Simulation summary

When Gd₆Te₂S₇ (P-31m, no. 162) is calculated with r2SCAN+D3, the largest local moment is 6.96 μB, the volume magnetization μ0M is 0.00 T and the ferromagnetic stabilization energy relative to the lowest competing magnetic order is -2 meV per magnetic atom. When Li₄Cr₃VO₈ (C2/m, no. 12) is calculated with r2SCAN+U, the largest local moment is 2.41 μB, the volume magnetization μ0M is 0.08 T and the ferromagnetic stabilization energy relative to the lowest competing magnetic order is -47 meV per magnetic atom.